According to DFT (PBEsol), the (100) surface of Cs2GeF2Cl4 (I4/mmm) (10.5 Å film) has a valence band maximum below the vacuum level of 6.64 eV.

At the DFT (r2SCAN) level, the (110) surface plane of Au3Cu (Pmmm, orthorhombic) (4.1 Å slab) shows a mean nearest-neighbour distance of 2.675 Å, a z_max − z_min of the slab's atomic positions of 2.088 Å and a closest atom–atom distance of 2.607 Å.

At the DFT (r2SCAN) level, the (100) surface plane of La2Pd2Te (P4/mbm, tetragonal) (7.8 Å slab) shows a WF of 2.63 eV.

According to DFT (r2SCAN), the (100) surface plane of Sr2Pd4As3 (I-4m2, tetragonal) (8.5 Å slab) has a mean nearest-neighbour distance of 2.620 Å, a z_max − z_min of the slab's atomic positions of 6.713 Å and a closest atom–atom distance of 2.389 Å.

According to HISS, the (010) surface plane of Mg3SSe2 (Immm, orthorhombic) (10.7 Å slab) has an electron affinity χ of 2.59 eV.

According to DFT (r2SCAN), a neutral In vacancy (site 2 of 2) in Ti12PtIn3 (P4/mmm, tetragonal) (calculated in a cell of 32 atoms) has a mean radial displacement of the defect's first coordination shell (positive outward) of -0.044 Å and a maximum change in position of a host atom of 0.103 Å.

At the mBEEF level, LiSr4Ta2NbO12 (I4/mmm, tetragonal) (remark: doubtful: the cell and its end members may not have kept one structure) shows an enthalpy of mixing ΔH_mix from the Im-3m end members LiSr4Ta3O12 and LiSr4Nb3O12 of -0.373 meV per atom.

According to DFT (PBEsol), Pt substituting for Ir in V2MoIr (Fm-3m) (1 in 8) has a N(E) within ~0.4 eV of E_F of 1.159 states/eV per atom.

According to SevenNet-0 (machine-learned potential), substitutional C on the O site in Ba2ScZrO6 (Fm-3m, cubic) (substituted fraction x = 1/18) has a substitution energy E_sub of 2.77 eV.

According to DFT (PBEsol), ThAgAsO (P4/nmm, tetragonal) has a V/N of 17.6 Å³ per atom.

At the DFT (r2SCAN) level, a neutral Ni vacancy in Y2CoNiB2N2 (P-4m2) (32-atom cell, from the pure elements) shows an E_form of 2.81 eV.

At the DFT (r2SCAN) level, W3Al4 (I4/mmm) shows a N(E) within ~0.4 eV of E_F of 0.587 states/eV per atom.

According to DFT (PBEsol), Ga2GeS (I-42d) has an elastic constant C33 of 97.06 GPa, an elastic constant C44 of 43.37 GPa, a Poisson's ratio (Voigt–Reuss–Hill average) of 0.277, a speed of sound (longitudinal, polycrystalline) of 4.890 km/s, a polycrystalline shear wave velocity of 2.716 km/s and a Debye temperature Θ_D from the average sound velocity of 320.4 K.

According to DFT (r2SCAN), a neutral Ru-on-Cu antisite in Hf3RuCu2 (P4/mmm) (24-atom cell) has a mean radial displacement of the defect's first coordination shell (positive outward) of -0.009 Å and a maximum change in position of a host atom of 0.064 Å.

At the r2SCAN+SOC level, the (100) surface plane of V2MoAu (P4/nmm, tetragonal) (9.2 Å slab) shows a N(E) within ~0.2 eV of E_F of 0.902 states/eV per atom.

According to hybrid DFT (HSE06), substitutional As on the Bi site in SrBiNO5 (P1, triclinic) (substituted fraction x = 1/4) has a substitution energy E_sub of 0.23 eV.